Computed values

We ran r2SCAN+U on FeTiWO6 (P4_2nm, no. 102) and found that its absolute value of the spin moment μS at the Fe site (SOC included) is 3.47 μ_B. When Cs2Np2(PO4)F7 (P2_1/c, no. 14) is calculated with r2SCAN+U, the absolute value of the spin moment μS at the Np site (SOC included) is 2.46 μ_B and the total spin moment (SOC included) is 5.74 μB per formula unit. When FrGdCdTe3 (Cmcm, no. 63) is calculated with r2SCAN+rVV10, the absolute value of the spin moment μS at the Gd site (SOC included) is 6.99 μ_B. When Cs2NiAuO4 (Fdd2, no. 43) is calculated with r2SCAN+U+rVV10, the absolute value of the spin moment μS at the Ni site (SOC included) is 0.79 μ_B. When Ca2ScPuN4 (P2/m) is calculated with r2SCAN, the absolute value of the spin moment μS at the Pu site (SOC included) is 2.64 μ_B. When Cr2W3O12 (R-3) is calculated with r2SCAN+U, the absolute value of the spin moment μS at the Cr site (SOC included) is 2.38 μ_B. We ran r2SCAN on NiRu2Pt2 (I4/mmm) and found that its absolute value of the spin moment μS at the Ni site (SOC included) is 0.88 μ_B, its absolute value of the spin moment μS at the Pt site (SOC included) is 0.15 μ_B and its total spin moment (SOC included) is 1.09 μB per formula unit. When Ti2CuBi3 (P-4m2, no. 115) is calculated with r2SCAN, the absolute value of the spin moment μS at the Ti site (SOC included) is 0.44 μ_B and the total spin moment (SOC included) is 1.09 μB per formula unit. When CoSbAsO6 (P-31c) is calculated with r2SCAN+U, the absolute value of the spin moment μS at the Co site (SOC included) is 2.68 μ_B. When WCr2Pt8 (Immm, no. 71) is calculated with r2SCAN, the absolute value of the spin moment μS at the Cr site (SOC included) is 3.01 μ_B. We ran r2SCAN on Ni5Pt2Cu (I4/mmm, no. 139) and found that its absolute value of the spin moment μS at the Ni site (SOC included) is 0.77 μ_B, its absolute value of the spin moment μS at the Pt site (SOC included) is 0.29 μ_B and its total spin moment (SOC included) is 4.09 μB per formula unit. We ran r2SCAN on Sc3Zr3FeTe2 (P-62m, no. 189) and found that its absolute value of the spin moment μS at the Fe site (SOC included) is 2.26 μ_B. When MnAuSe4 (P2/m, no. 10) is calculated with r2SCAN, the absolute value of the spin moment μS at the Mn site (SOC included) is 3.97 μ_B and the total spin moment (SOC included) is 4.00 μB per formula unit. We ran r2SCAN+U on Ac2FeInO6 (C2/m, no. 12) and found that its absolute value of the spin moment μS at the Fe site (SOC included) is 4.00 μ_B. We ran r2SCAN on K3ScNp2O9 (P-3m1, no. 164) and found that its absolute value of the spin moment μS at the Np site (SOC included) is 0.95 μ_B. We ran r2SCAN+rVV10 on Tl2PaI2Br4 (C2/m, no. 12) and found that its absolute value of the spin moment μS at the Pa site (SOC included) is 0.89 μ_B and its total spin moment (SOC included) is 0.94 μB per formula unit.